Computed values

Compound & Space group & Theory & Result \\
\hline
Ca$_2$CdN$_2$ & #139 & r2SCAN meta-GGA & r²SCAN energy gap without spin-orbit interaction 0.32 eV \\
Li3SmY2S6 & C2/m & r2SCAN meta-GGA & out-of-plane hole effective mass (⊥ ab) 0.45 m0; hole effective mass along a 2.3 m0; m$_h$* along b 2.3 m0 \\
MgNb$_4$Rh$_5$ & #123 & r2SCAN meta-GGA & per-atom electron population of the occupied Nb(4d) states 4.1; occupied Nb 4d band center relative to the Fermi level -2.54 eV; per-atom electron population of the occupied Rh(4d) states 8.3; occupied Rh 4d band center relative to the Fermi level -2.88 eV \\
Ni$_2$PdGe$_2$ & #6 & r2SCAN meta-GGA & average partial charge on nickel by Bader partitioning -0.07 e; average partial charge on palladium by Bader partitioning -0.31 e; average partial charge on germanium by Bader partitioning 0.22 e \\
Zn4Se3S & P-43m & r2SCAN meta-GGA & mean atoms-in-molecules (AIM) basin volume for Zn 14.3 Å3; mean atoms-in-molecules (AIM) basin volume for Se 30.4 Å3; mean atoms-in-molecules (AIM) basin volume for S 27.1 Å3 \\
Sc$_5$Au$_4$Al & #123 & r2SCAN meta-GGA & E$_{form}$ -0.78 eV atom⁻¹ \\
La(SeO3)Cl & Pnma & r2SCAN meta-GGA & splitting of the top two valence bands 0.00 eV \\
HfNbPt4 & C2/m & r2SCAN meta-GGA & volume per atom 16.7 Å3/atom \\